Computed values

According to r2SCAN+U, Ca2CrSbO6 in P21/c has a mean local plus induced spin moment per Cr atom of 3 μB. According to r²SCAN, monoclinic AgCrHfS4 in Cm has a mean local plus induced spin moment per Cr atom of 3 μB. At the r²SCAN level, cubic Ba2ScRuO6 in Fm-3m shows a mean local plus induced spin moment per Ru atom of 2.87 μB. At the r²SCAN level, ZrV6Sn4 in R-3m shows a mean local plus induced spin moment per V atom of 0.78 μB. At the r²SCAN level, tetragonal FeRuRh2Ir4 in P4/mmm (remark: With all its spins parallel, the crystal lies 14 meV per spin above this order in r2SCAN, which is far less than in the model. So its spins don't follow the model, and none of these values can be relied on) shows a mean local plus induced spin moment per Fe atom of 2.85 μB. According to r2SCAN+U, Mg2MnSbO6 in P1 has a mean local plus induced spin moment per Mn atom of 4 μB. According to r²SCAN, tetragonal NiRh2Pd in P4/mmm has a mean local plus induced spin moment per Ni atom of 1.03 μB, a mean local plus induced spin moment per Rh atom of 0.99 μB and a mean local plus induced spin moment per Pd atom of 0.39 μB. According to r2SCAN+U, tetragonal Fr2MoOF5 in I4mm has a mean local plus induced spin moment per Mo atom of 1 μB. At the r²SCAN level, BaCo2S3 in Cmcm shows a mean local plus induced spin moment per Co atom of 2.47 μB. According to r2SCAN+U, monoclinic EuMnOTe2 in C2/m has a mean local plus induced spin moment per Eu atom of 6.81 μB. According to r2SCAN+U+rVV10, tetragonal Pb2MnCl6 in P42/mnm has a mean local plus induced spin moment per Mn atom of 5 μB. At the r²SCAN level, trigonal GdFePoO6 in P-31c shows a mean local plus induced spin moment per Gd atom of 6.99 μB and a mean local plus induced spin moment per Fe atom of 1.01 μB. At the r²SCAN level, MoCrAl in I4mm shows a mean local plus induced spin moment per Cr atom of 0.99 μB. According to r2SCAN+U, tetragonal MgNiPdF6 in P42nm has a mean local plus induced spin moment per Ni atom of 2 μB and a mean local plus induced spin moment per Pd atom of 2 μB. At the r2SCAN+U level, tetragonal KCuAsO4 in I-4 shows a mean local plus induced spin moment per Cu atom of 1 μB. According to r2SCAN+U, AgMnAuO4 in Imma has a mean local plus induced spin moment per Mn atom of 3 μB. According to r2SCAN+U, Cs2Mn(SeO4)2·6H2O in P21/c has a mean local plus induced spin moment per Mn atom of 5 μB. According to r²SCAN, TiIn2 in P4/mmm has a mean local plus induced spin moment per Ti atom of 1.18 μB. According to r2SCAN+U, Na4Fe2(PO4)3 in R-3c has a mean local plus induced spin moment per Fe atom of 4.5 μB. According to r2SCAN+U, tetragonal MnInWO6 in P42nm has a mean local plus induced spin moment per Mn atom of 4 μB. According to r²SCAN, tetragonal Sr4LaZn5 in P4/mmm has a mean local plus induced spin moment per La atom of 0.27 μB. At the r2SCAN+U level, monoclinic InCrF4 in C2/c shows a mean local plus induced spin moment per Cr atom of 3 μB. At the r2SCAN+U level, monoclinic Ba3FeGe5O14 in C2 shows a mean local plus induced spin moment per Fe atom of 4 μB. According to r²SCAN, tetragonal Sr2CoMnO6 in I4/mmm has a mean local plus induced spin moment per Co atom of 4.3 μB and a mean local plus induced spin moment per Mn atom of 3.3 μB. According to r2SCAN+U+rVV10, orthorhombic Tl2CuCl2F2 in Cmce has a mean local plus induced spin moment per Cu atom of 1 μB. According to r²SCAN, tetragonal TiCrAg in P4/nmm (remark: With all its spins parallel, the crystal lies 211 meV per spin above this order in r2SCAN, which is far less than in the model. So its spins don't follow the model, and none of these values can be relied on) has a mean local plus induced spin moment per Cr atom of 1.4 μB. According to r²SCAN, tetragonal SrCo2AsP in I4mm has a mean local plus induced spin moment per Co atom of 0.59 μB. At the r2SCAN+U level, orthorhombic CuZnPdO4 in Imma shows a mean local plus induced spin moment per Cu atom of 1 μB. According to r²SCAN, rhombohedral Ta2Cr3Co in R-3m has a mean local plus induced spin moment per Cr atom of 0.50 μB and a mean local plus induced spin moment per Co atom of 1.89 μB. At the r2SCAN+U level, PdCrF6 in P-1 shows a mean local plus induced spin moment per Pd atom of 1 μB and a mean local plus induced spin moment per Cr atom of 3 μB. At the r2SCAN+U+rVV10 level, triclinic VO(SO4)·6H2O in P-1 shows a mean local plus induced spin moment per V atom of 1 μB. According to r2SCAN+rVV10, monoclinic RbCrP2Se6S in C2 has a mean local plus induced spin moment per Cr atom of 3 μB.